Computed values

| Crystal | Space group | System | Theory | Calculated widest gap near the Fermi level [eV] | Calculated gap between filled and empty levels [eV] |
|---|---|---|---|---|---|
| SnGeSi2O8 | Cmmm | neutral O vacancy (next to 1 O, 2 Si and 1 Sn), 24-atom cell | LDA | 2.269 | 2.269 |
| GeO4Sn | P-421m | bismuth atom occupying a tin lattice site (Bi_Sn), 1 out of 4 | RPBE | 0.497 | 0.000 |
| GeO8Si3 | C2/m | - | HSE06 | 5.959 | 5.959 |
| KNb2O6Rb | Amm2 | - | PBE | 1.604 | 1.604 |